TiVMo2 (space group P4/mmm) by r2SCAN → V/N 15.0 Å³/atom
monoclinic Ag2Zn3Ga3 (space group No. 12) by r2SCAN → V/N 16.5 Å³/atom
monoclinic La2Fe3Sn5 (space group No. 12) by r2SCAN → V/N 22.8 Å³/atom
tetragonal Rh2MnSi (space group No. 123) by r2SCAN → V/N 13.2 Å³/atom
tetragonal Fe4PdAl5 (space group No. 123) by r2SCAN → V/N 12.7 Å³/atom
triclinic ordered La2Sn0.5Si0.5 (space group No. 2) by r2SCAN → V/N 32.3 Å³/atom
monoclinic Sc2Mn4Co3C3 (space group No. 15) by r2SCAN → V/N 11.5 Å³/atom
tetragonal AuSn5As4 (space group No. 139) by r2SCAN → V/N 23.6 Å³/atom
tetragonal Cu2InSnSe4 (space group No. 121) by r2SCAN+rVV10 → V/N 25.1 Å³/atom
Sc2TiVO6 (space group R3) by r2SCAN+U → V/N 11.1 Å³/atom
tetragonal Ca3Pd5Al2 (space group No. 127) by r2SCAN → V/N 19.4 Å³/atom
Mg6Ag5Bi (space group Immm) by r2SCAN → V/N 19.4 Å³/atom